[hybrid DFT (HSE06)] H-decorated V_O near the interface between the (100) face of orthorhombic Hf0.5Zr0.5O2 and amorphous Al2O3, 0.7 Å into the amorphous Al2O3 from interface 1 (remark: one site in one model; a lower structure may be missing; the passivant doesn't stay bonded at the defect; its depth differs with its charge; not checked against measurements): binding energy (positive if bound) relative to interstitial H 5.4 Å into the amorphous Al2O3 (Fermi level at the VBM of orthorhombic Hf0.5Zr0.5O2) = -0.55 eV, binding energy (positive if bound) relative to interstitial H 5.4 Å into the amorphous Al2O3 (Fermi level at mid-gap of orthorhombic Hf0.5Zr0.5O2) = -0.55 eV
[rev-vdW-DF2] Si3H8 adsorbed on (112)-oriented, Si-terminated tetragonal WSi2 after predeposition of 14.5 Si atoms per nm², 1.24 nm² cell (remark: the surface itself rearranges; the layer rearranges into a lower form than its reference; an adsorbed state may be short-lived; the search may have missed a lower arrangement of the layer): Bader charge on the adsorbate (net) = -0.05 e, change in work function due to adsorption = -0.02 eV, maximum harmonic vibrational wavenumber of the adsorbate = 2153 cm-1
[LAK on r2SCAN geometries] amorphous In-Ga-Zn oxide (In:Ga:Zn = 3:1:1), O atom (bonded to 1 In, 1 Ga and 1 Zn at 1.82 to 2.04 Å), defect-free, quenched sample 5 (remark: such values missed their lab check; a learned potential made the glass): ¹⁷O quadrupole coupling C_Q (eQV_zz/h) = 4.60 MHz
[DFT (r2SCAN)] zincblende gallium(III) arsenide (space group F-43m, no. 216), Bi_Ga center, net spin 0 μB at charge +2 and 1 μB at charge +1 (remark: from an extrapolated curve; such barriers missed their lab check, and real ones can be far lower): classical activation energy for electron capture at charge +2, from the CC diagram = 1.10 eV
[rev-vdW-DF2] hydrogen-assisted abstraction RuCl2(CO)3* + H* → RuCl(CO)3* + HCl* on Ru(0001) precovered with 9.8 H per nm², 1.02 nm² cell (remark: the barrier may be too high, as the path starts above the reactants' lowest state; the barrier may be too low, as DFT didn't follow the whole path; DFT didn't follow the whole path): transition-state Ru–Cl bond length for the bond being broken = 2.62 angstrom, r(Cl···H) of the newly forming bond in the transition structure = 1.47 angstrom, magnitude of the TS imaginary frequency with the slab atoms held fixed = 76 cm-1, net charge on the adsorbate at the saddle point (Bader partitioning) = -0.55 e, zero-point energy correction to the forward activation energy = -0.07 eV
[HSE06 on r2SCAN geometries] wurtzite CdS (P63mc) with In on 2.78% of the Cd sites (5.5×10²⁰ cm⁻³), periodic array of neutral dopants, at the undoped r2SCAN+rVV10 lattice, no spin-orbit coupling (remark: not checked against measurements): rigid-band Fermi level above the CBM of the pristine host at the same electron density = 0.954 eV, D(EF) for rigid bands of the pure host at matched electron density = 1.2e+21 per eV per cm³
[hybrid DFT (HSE06)] zincblende SiGe, interstitial vanadium, an ordered alloy, charge 0, spin 1/2, about C3v symmetry, nucleus: Ge with 4 Si at 2.38 to 2.40 Å, 4.91 Å from the atom with the most spin (remark: the ground state is unsure): spin density integrated over the atom's Voronoi cell = 0.020 electrons, l = 0 projected spin population in the atom's PAW sphere = 0.006 electrons, atomic p spin population ρp (PAW sphere) = 0.015 electrons, Nd↑ − Nd↓ in the atom's PAW sphere = -0.001 electrons
[rev-vdW-DF2] CH3C(O)CHC(CH2)O(ads) on Ir(100) (remark: this method missed its lab check): ΔE_form with CH4, H2O and H2 gases as the energy reference = 3.65 eV
[hybrid DFT (HSE06)] near-interface Si dangling bond with three Si back-bonds at SiO2/Si(001) in model 3, 0.8 Å into the Si from interface 2, total charge 0, reaction: Si• + HF → Si-F + H (remark: one path at one site in one model; the released atom ends up bonded, not free; not checked against measurements): ΔEIS vs. DB⁰ + HF(g) = 0.04 eV, transition-state energy relative to the isolated neutral dangling bond and gas-phase HF = 1.14 eV
[r2SCAN ΔSCF] amorphous mixed oxide of indium, gallium and zinc in the atomic proportions 1:3:6, In atom (with a share of the trapped electrons; neighbours O at 2.16, 2.19, 2.24 and 2.27 Å; nearest metal In at 2.84 Å; 2.75 Å from the defect) at interstitial H (charge -1; as a hydroxyl; nearest metals Zn at 2.5 Å, Zn at 2.6 Å, In at 2.7 Å, In at 2.8 Å and In at 3.1 Å) (remark: not checked against measurements; a learned potential made the glass; metals trap two of the electrons, and in HSE06 such forms are almost never as stable as charge +1; without the cell's charged background, about 0.2 eV higher per unit of positive charge): In 3d core-level binding energy shift relative to the In average in the defect-free film = -0.13 eV
[PBEsol ΔSCF on r2SCAN+rVV10 geometries] clean GaN(10-10), N atom (bonded to 2 C, and to Ga of the surface) of intact adsorbed pyridine, coverage 1.01 per nm² (remark: its lab check passed, but had no case like this; less sure, as electrons probably drifted into a level that the hole pulls down): N 1s binding energy (referenced to the vacuum level of the adsorbate-free surface, calibrated to one measured line) = 405.58 eV, ΔBE(N 1s) vs. the substrate peak = 3.50 eV
[DFT-LDA] P21/c Hf0.5Zr0.5O2 with 6.25% of the cations replaced by Sr, charge-balanced by O vacancies at 3.12% site concentration, clamped to the polar phase's (111) plane at 0% biaxial strain, in its own lowest orientation, one quasi-random Hf15Zr15Sr2O62 cell (remark: not checked against measurements; the monoclinic phase is strongly distorted): energy difference from the polar Pca2_1 film, E − E_film(Pca2_1) = 71.8 meV per formula unit
[hybrid DFT (HSE06)] m-zirconium dioxide, (Ga_Zr–N_O) defect complex, charge +1, spin 1/2, on the O site with 3 Zr at a mean 2.09 Å, about C1 symmetry, nucleus: N with 1 O at 1.38 Å, 1 Ga at 1.93 Å and 2 Zr at 2.23 to 2.95 Å, part of the defect and with the most spin (remark: this charge is never the stable one): atomic p spin population ρp (PAW sphere) = 0.533 electrons
[DFT (r2SCAN)] Ti3SiC2 (titanium silicocarbide) (space group P6_3/mmc, no. 194), osmium diffusing by the vacancy mechanism, on Si's site, paired with a vacancy of Si: Bader atomic charge of osmium in the transition-state configuration = -1.67 e, magnetic moment of Os at the transition state = 0 μB, relaxation volume ΔV_rel at the transition state = 1.3 Å3, shortest Os-Ti interatomic distance at the saddle point = 2.40 angstrom, shortest Os-Si interatomic distance at the saddle point = 2.49 angstrom
[DFT (r2SCAN)] TiB2 (titanium diboride) (space group P6/mmm, no. 191), added Au atom, having taken the site of one B, which it pushed off: q_Bader(Au) = -1.43 e, local magnetic moment on Au = 0 μB, defect relaxation volume = 27.5 Å3, minimum Au-B distance = 2.01 angstrom, minimum Au-Ti distance = 2.51 angstrom
[rev-vdW-DF2] the reaction Ni(tmeda)Cl* → Ni(tmeda)* + Cl* on Al-terminated Ni2Al3(10-11), tmeda: tetramethylethylenediamine: transition-state Ni–Cl bond length for the bond being broken = 3.13 angstrom, magnitude of the TS imaginary frequency with the slab atoms held fixed = 62 cm-1, net charge on the adsorbate at the saddle point (Bader partitioning) = -2.45 e, zero-point energy correction to the forward activation energy = -0.02 eV
[LAK on r2SCAN geometries] InP (F-43m) at a substitutional Hg doping level of 3.1×10²⁰ cm⁻³ (In-site dopant fraction x = 1.56%), periodic array of neutral dopants, at the undoped r2SCAN+rVV10 lattice, no spin-orbit coupling (remark: the same calculation in HSE06 missed its lab check): calculated shift in band-gap energy when the undoped host is given as many holes, balanced by a uniform negative background charge = 0.005 eV, absorption-edge blueshift for the pristine host with as many holes and a uniform compensating background = 0.213 eV, m*h,opt of the undoped host at matched carrier density with jellium compensation = 0.539 m_e, unscreened Drude plasma frequency of the pure host with equivalent jellium-compensated hole doping = 0.886 eV
[r2SCAN+rVV10] tetragonal P4mm PbTiO3(001) ferroelectric capacitor with Al(001) electrodes under short-circuit boundary conditions, 16 cation planes thick, ending in TiO2 below and PbO above, fcc Al strained to fit the film, abrupt single-domain model, polarized away from the top interface, at the interface that the polarization points toward (remark: not checked against measurements; an electrode reconstructed): area-normalised count of contacts from film oxygen to electrode aluminum = 13.3 per nm², minimum O(film)–Al(electrode) interatomic distance d_min = 1.97 angstrom, ⟨d⟩ of O(film)–Al(electrode) contacts = 1.98 angstrom, area-normalised count of contacts from film titanium to electrode aluminum = 26.6 per nm², minimum Ti(film)–Al(electrode) interatomic distance d_min = 2.77 angstrom, ⟨d⟩ of Ti(film)–Al(electrode) contacts = 2.78 angstrom
[rev-vdW-DF2//r2SCAN+rVV10] EtSH adsorbed on bare Si(111), with adatoms and rest atoms (2×2), coverage 0.65 per nm², reacted: split into C2H5S (on Si) and H (on Si), 1 S-H bond opened (remark: the same calculation in r2SCAN+rVV10 missed its lab check; other products may be lower): energy change on reactive adsorption of the gas-phase molecule (negative if exothermic) = -2.26 eV
[ωB97X-D3(BJ)] gas-phase ligand exchange Ir(EtCp)(cod) + AlH3 → IrH(cod) + AlH2(EtCp), cod: 1,5-cyclooctadiene: d(Ir–H) of the new bond in the first product = 1.64 angstrom, Ir-H Mayer BO (bond formed, product 1) = 0.91, q_Ir (Hirshfeld, product 1) = 0.16 e, length of the new aluminum–carbon bond in the second reaction product = 2.22 angstrom, Mayer bond order of the new Al-C bond in the second product = 1.87, net charge on Al in the second product from Hirshfeld population analysis = 0.39 e
[RPBE on r2SCAN geometries] W-site Zn in amorphous Ni55W45, mean over sites (remark: the same calculation in r2SCAN missed its lab check; a learned potential made the glass; only 1 site gave a value; sites were chosen for an easy hop of the host's atom): ΔQ relative to W self-diffusion (ΔEm − Eb, vacancy mechanism, Eb > 0 for attraction) = -0.88 eV
[PBEsol ΔSCF on r2SCAN+rVV10 geometries] pristine Ag(111), Zn atom (in C2H5Zn; bonded to C, and to 3 Ag of the surface) of the adsorbed product of the step ZnEt2 → ZnEt* + Et*, coverage 0.87 per nm² (remark: not checked against measurements; the product may have lower forms): work-function-corrected Zn 2p3/2 core-level shift relative to Zn bonded to 2 C in gaseous ZnEt2 (adsorbate-free surface Φ added) = -2.35 eV
[HSE06 on r2SCAN geometries] a-InGaZnO4 model prepared by cooling at 3 K/ps, O atom (bonded to 2 In and 2 Ga; 3.13 Å from the defect) at an O vacancy holding one H (charge -1; as H on metal; the missing O was bonded to 1 In, 1 Ga and 1 Zn; nearest metals Zn at 1.7 Å, In at 2.0 Å, Ga at 2.6 Å, Ga at 3.4 Å and Ga at 3.6 Å) (remark: such values missed their lab check; a learned potential made the glass; metals trap two of the electrons, and in HSE06 such forms are almost never as stable as charge +1): ¹⁷O quadrupole coupling C_Q (eQV_zz/h) = 3.10 MHz
[PBEsol + harmonic transition-state theory on rescaled r2SCAN geometries and vibrations] one chlorine atom introduced into the amorphous Ru70Ta30 structure, mean over cells, no tunneling (remark: not checked against measurements; a most stable site has a host atom moved to another place, and a lower one may have been missed; an unconverged hop may be higher; for H in metallic glasses such barriers are mostly above the measured ones; a learned potential made the glass; may be off by several orders of magnitude): log₁₀ D (D in m²/s) at 25 °C = -38.7, log₁₀ D (D in m²/s) at 100 °C = -32.3, log₁₀ D (D in m²/s) at 400 °C = -21.0
[HSE06 ΔSCF on r2SCAN+rVV10 geometries] pristine (10-10)-oriented slab of wurtzite-phase ZnO, F atom (in F5Mo; bonded to Mo; F-Mo 1.85 Å; one of 2 alike) of reacted MoF6 (split into F5MoO (with O from the slab, on Zn) and F (on Zn)), coverage 0.75 per nm² (remark: its lab check passed, but had no case like this; other products may be lower; less sure, as electrons probably drifted into a level that the hole pulls down): F 1s binding energy (referenced to the vacuum level of the adsorbate-free surface, calibrated to one measured line) = 690.59 eV
[DFT (r2SCAN)] low quartz (silicon dioxide), (As_Si–Va_Si) defect complex, in its lowest form at each charge (remark: depends on the cell's size; not checked against measurements): (+1/0) CTL above the VBM = 1.74 eV, pressure coefficient of ε(+1/0) − EV = 18 meV/GPa, pressure coefficient of the energy separation from the (+1/0) level up to the CBM = 75 meV/GPa
[DFT (PBEsol)] cobalt segregated at the Mo(110)∥Si-terminated 3C-SiC(111) coincidence interface, one solute atom per 0.84 nm², matched at 6:5 surface cells, rotated by 19.5°, SiC strained by 2.3% and 0.2% (remark: the same calculation in r2SCAN missed its lab check; an idealized interface, with no sites tried inside the SiC; includes a transfer of charge that parted faces wouldn't have): effect of solute on work of separation, per solute atom, Rice-Wang (positive = cohesion-enhancing, negative = embrittling), SiC-side fracture surface carrying the solute = 0.19 eV
[PBE0-D3(BJ)//ωB97X-D3(BJ)] reactant complex of the gas-phase ligand exchange SiH(N(CH3)2)3 + Zn(C2H5)2 → SiH(CH2CH3)(N(CH3)2)2 + Zn(N(CH3)2)(C2H5), singlet (remark: not checked against measurements): H − H(separated reactants) at 298 K = -36.3 kJ/mol
[LDA on r2SCAN+rVV10 geometries] polar Pca2_1 ZrO2(001) slab between the (110) faces of two tungsten electrodes shorted together, 8 cation planes thick, bcc W strained to fit the film, abrupt single-domain model, polarization counted from cubic fluorite, with 1/2 O added for each outermost cation at its top interface, polarized away from the top interface (remark: not checked against measurements): change in the top electron barrier on going from the stoichiometric to the off-stoichiometric interface = -0.06 eV
[DFT (r2SCAN)] VAl3 (vanadium trialuminide) (space group I4/mmm, no. 139), D022 structure, in tension along [001], other stresses relaxed (remark: run without spin, though a magnetic state lies lower at the highest stress; past the first instability in r2SCAN): strain energy at 32.5% tensile strain = 699.3 meV per atom
[DD-RSH-CAM] InAl7N8 (space group Cm, no. 8), Ba_In center, an ordered alloy (remark: this method missed its lab check): (+3/+1) CTL above the VBM = 0.64 eV, (+3/+1) CTL below the CBM = 4.57 eV, (+1/0) CTL above the VBM = 1.67 eV, (+1/0) CTL below the CBM = 3.54 eV, (0/-1) CTL above the VBM = 2.38 eV, (0/-1) CTL below the CBM = 2.84 eV
[RPBE on r2SCAN geometries] Ru-site Sb in amorphous Ru70Ta30, mean over sites (remark: not checked against measurements; a learned potential made the glass; only 2 sites gave a value; sites were chosen for an easy hop of the host's atom): solute–vacancy binding energy for an adjacent Ru vacancy (positive = attraction) = 0.55 eV, migration barrier into a neighboring Ru vacancy = 0.23 eV